{"compound": "NbTa₂C₃", "space_group": "P3̄m1", "system": "neutral C vacancy (site 3 of 3), 48-atom cell", "method": "HSE06", "density of states within about 0.4 eV of the Fermi level [states/eV per atom]": 0.282}
{"compound": "Sr3Ag2", "space_group": "R-3", "system": "neutral Sr vacancy (14-fold site), 30-atom cell", "method": "r2SCAN", "density of states within about 0.4 eV of the Fermi level [states/eV per atom]": 0.681}
{"compound": "FeV₃", "space_group": "Pm3̄n", "system": "substitutional Mn on the Fe site, 1 in 8", "method": "OFR2", "density of states within about 0.4 eV of the Fermi level [states/eV per atom]": 0.863}
{"compound": "Nb₃Ca₂O₈", "space_group": "C2/m", "system": "neutral O vacancy (next to 2 Nb), 26-atom cell", "method": "AM05", "density of states within about 0.4 eV of the Fermi level [states/eV per atom]": 0.293}
{"compound": "La3IrPt2", "space_group": "C2/m", "system": "Ag substituting for Pt (site 2 of 2), 1 in 12", "method": "LDA", "density of states within about 0.4 eV of the Fermi level [states/eV per atom]": 0.627}
{"compound": "Co2Al5", "space_group": "P63/mmc", "system": "neutral Al-on-Co antisite (6-fold site), 28-atom cell", "method": "LAK", "density of states within about 0.4 eV of the Fermi level [states/eV per atom]": 0.301}
{"compound": "A15 AuV₃", "system": "substitutional Ti on the Au site, 1 in 8", "method": "r2SCAN", "density of states within about 0.4 eV of the Fermi level [states/eV per atom]": 1.225}
{"compound": "Zn₂Rh₄TiMg", "space_group": "P4/mmm", "system": "substitutional Cd on the Zn site (site 1 of 2), 1 in 8", "method": "WC", "density of states within about 0.4 eV of the Fermi level [states/eV per atom]": 0.443}
{"compound": "Ti₄P₃", "space_group": "I4̄3d", "system": "neutral N interstitial defect, 28-atom cell", "method": "PBEsol", "density of states within about 0.4 eV of the Fermi level [states/eV per atom]": 0.635}
{"compound": "Al₃CuNiPdY₃", "space_group": "P3", "system": "neutral Ni self-interstitial, 27-atom cell", "method": "vdW-DF-cx", "density of states within about 0.4 eV of the Fermi level [states/eV per atom]": 0.653}
{"compound": "MoW₇", "space_group": "Im3̄m", "system": "neutral W on the Mo site, 32-atom cell", "method": "PBEsol", "density of states within about 0.4 eV of the Fermi level [states/eV per atom]": 0.490}
{"compound": "rutile VO2", "space_group": "P42/mnm", "system": "Se substituting for O, 25% Se", "method": "r2SCAN", "density of states within about 0.4 eV of the Fermi level [states/eV per atom]": 0.423, "spin polarisation near the Fermi level [%]": 80.98, "net spin moment of the cell [μB]": 2.016, "largest spin moment on one atom [μB]": 1.101}
{"compound": "AuPt₂CaO₆", "space_group": "C2/m", "system": "substitutional F on the O site (3-fold site), 1 in 18", "method": "r2SCAN", "density of states within about 0.4 eV of the Fermi level [states/eV per atom]": 0.271}
{"compound": "tin ditelluride", "space_group": "P3̄m1", "system": "neutral Te vacancy, 27-atom cell", "method": "MS0", "remark": "doubtful", "density of states within about 0.4 eV of the Fermi level [states/eV per atom]": 0.553}
{"compound": "Al₃VZr₂", "space_group": "R3̄m", "system": "neutral Al vacancy, 24-atom cell", "method": "HSE06", "density of states within about 0.4 eV of the Fermi level [states/eV per atom]": 0.620}
{"compound": "RuCo2Ni3Al6", "space_group": "Pmm2", "system": "Ga substituting for Ni (next to 8 Al, 5 Ni and 1 Ru), 1 in 6", "method": "BLYP", "density of states within about 0.4 eV of the Fermi level [states/eV per atom]": 0.431, "spin polarisation near the Fermi level [%]": -2.71, "net spin moment of the cell [μB]": 1.539, "largest spin moment on one atom [μB]": 0.489}